Simulation summary

Q: What does LAK on r2SCAN geometries give for an O atom (bonded to 1 In and 2 Ga at 1.82 to 2.07 Å) in amorphous InGaZnO₄ with a low mass density of 5.24 g cm⁻³ (pristine, quenched model 5) (remark: such values missed their lab check; a learned potential made the glass)?
A: The C_Q (e²qQ/h) of ¹⁷O is 5.33 MHz.